DFT results

HCHO adsorbed on Mo(110) precovered with 2.9 (CH3)3CN per nm², 1.75 nm² cell / r²SCAN+rVV10//rev-vdW-DF2 (remark: the same calculation in rev-vdW-DF2 missed its lab check on clean surfaces; the clean surface's cell may differ in width) / change in adsorption energy from the clean surface (positive if weaker) 0.28 eV